| compound | functional | remark | hopping diffusion barrier in the second easiest direction [eV] |
|---|---|---|---|
| single manganese adatom on a bare InP(110) surface | r2SCAN+rVV10 | this method missed its lab check on barriers; the adatom is metastable, as it's lower once it enters or rearranges the surface; it may sink or react before it hops | 1.123 |